Computed values

We ran r²SCAN on MnRhAs6 (space group C2/m) and found that its net magnetic moment μ is 0.0 μ_B/atom.
We ran r²SCAN on Ti3MnAl2 (space group Cmmm) and found that its Ti 3d partial density of states at the Fermi level per eV per Ti atom is 0.73, its Mn 3d partial density of states at the Fermi level per eV per Mn atom is 0.26 and its Al 3p partial density of states at the Fermi level per eV per Al atom is 0.066.
When Cd2Cr3O8 (space group P-1) is calculated with HSE, the theoretical band gap is 2.0 eV.
When RuAsTe (space group P21) is calculated with r²SCAN + spin-orbit coupling, the r2SCAN+SOC band gap is 0.97 eV.
When Ru6GaAl5 (space group Immm) is calculated with r²SCAN, the interband ε2 at 3 eV is 12 and the interband ε2 at 5 eV is 5.6.
We ran r²SCAN on TiNiZn2 (space group F-43m) and found that its theoretical band gap is 0.0 eV.
When GaCr2O6 (space group P42/mnm) is calculated with r²SCAN+U, the position of the reflectivity dip is 550 nm and the reflectivity at the bottom of the spectral dip is 8 %.
When NbAsO4 (space group P-1) is calculated with r²SCAN+rVV10, the energy above the hull (EAH) is 40 meV/atom, the cohesive energy per atom is 5.75 eV atom⁻¹ and the density is 4.74 g/cm3.
We ran r²SCAN on CaMg2Rh3O8 (space group R3m) and found that its ΔEf is -1.8 eV atom⁻¹.
When Y3AlGe2 (space group Pnma) is calculated with r²SCAN, the theoretical band gap is 0.0 eV.
We ran r²SCAN on DyMg3 (space group Fm-3m) and found that its position of the reflectivity dip is 450 nm and its reflectivity at the bottom of the spectral dip is 49 %.
When Sc2ZrCu3 (space group Cmmm) is calculated with r²SCAN, the principal component of the electric field gradient at the scandium site is 0.63 ×10²¹ V/m², the ηQ(Sc) is 0.48, the Sc quadrupolar coupling constant CQ (absolute value) is 3.35 MHz, the max. NQR freq. (Sc) is 0.701 MHz, the principal component of the electric field gradient at the zirconium site is -3.71 ×10²¹ V/m² and the ηQ(Zr) is 0.18.
When InSb2Se4Br (space group C2/m) is calculated with r²SCAN+rVV10, the occupation n_5s per In atom is 1.0, the band center ε_5s − E_VBM of occupied In states is -5.81 eV, the occupation n_5p per In atom is 1.6, the occupation n_5s per Sb atom is 1.9, the band center ε_5s − E_VBM of occupied Sb states is -8.21 eV and the occupation n_5p per Sb atom is 2.5.
We ran r²SCAN+rVV10 on La5BiS4 (space group C2/m) and found that its mean Bader atomic volume of lanthanum is 23.3 Å3, its mean Bader atomic volume of bismuth is 41.2 Å3 and its mean Bader atomic volume of sulfur is 28.9 Å3.
When Mg3VAu12 (space group P4/mmm) is calculated with r²SCAN, the average volume per atom is 17 Å³ per atom.
We ran r²SCAN on K2Pa(PO4)2 (space group P-3) and found that its size of the spin moment per protactinium atom with spin-orbit interaction included is 0.77 Bohr magnetons and its total spin moment (SOC included) is 0.95 μB per formula unit.